Calculated properties

r²SCAN run on Sc2CuSb4 (space group P-4m2) finished: Cu quadrupolar coupling constant CQ (absolute value) = 4.86 MHz, highest ν_NQR(Cu) = 2.43 MHz
r²SCAN run on BaCaAu2Sn2 (space group P-3m1) finished: mean imaginary dielectric constant ε₂ due to interband transitions at wavelengths of 800 to 2500 nm = 17